First-principles data

formula; case; method; remark; result
amorphous Ga-Zn oxide (Ga:Zn = 1:1); "O atom (bonded to 3 Ga; 2.60 Å from the defect) at interstitial H (charge -1; as H on metal; nearest metals Zn at 1.6 Å, Zn at 1.7 Å, Ga at 3.2 Å, Ga at 3.2 Å and Ga at 3.5 Å)"; LAK on r2SCAN geometries; "such values missed their lab check; a learned potential made the glass; usually not the lowest form at this charge; includes a lasting rearrangement of the glass"; oxygen-17 quadrupolar coupling C_Q 5.95 MHz
β-Ga₂O₃; complex of Li replacing Ga and Al replacing Ga (Li_Ga–Al_Ga), charge -1, spin 1/2, on the Ga site with 4 O at a mean 1.84 Å and the Ga site with 6 O at a mean 2.00 Å, about C1 symmetry, nucleus: O with 2 Ga at 2.01 Å and 1 Li at 2.05 Å, with the most spin; r2SCAN on HSE06 geometries; -; "¹⁷O quadrupole coupling constant -12.7 MHz; net spin within the atom's Voronoi cell 0.825 electrons"